- GaN(0001), with three F for every four top Ga atoms, after replacing 2.9 N per nm² by 3 F each, 1.05 nm² cell: r2SCAN+rVV10 (remark: a rebuilt layer, which a real surface needn't reach; from a provisional projection; the polar slab has an unscreened field) mean ICOHP of the intact back bonds to F before the modification (lifted surface Ga bonded to 3 F of the added atoms) -4.22 eV, mean ICOHP of the intact back bonds to F after the modification (lifted surface Ga bonded to 3 F of the added atoms) -4.41 eV